{"formula": "ordered W0.5Mo0.5S2", "case": "ultrathin sheet, in the WMoSe4 lattice", "xc": "PET-OMat-S+D3(BJ) (machine-learned potential)", "remark": "without LO-TO splitting", "top zone-centre optical mode [1/cm]": 435}
{"formula": "Cd6SeSTe4", "sg": "C222, No. 21", "xc": "r²SCAN", "CBM effective mass [mₑ]": 0.09}
{"formula": "CsGe", "sg": "Cmcm, No. 63", "xc": "GGA-PBE", "remark": "doubtful: it includes the strain energy of another functional's geometry", "E_form [eV per atom]": -0.08}
{"formula": "SnCu2O4", "sg": "Fd-3m, No. 227", "xc": "GGA-PBE", "magnetic moment [μB/atom]": 0.29}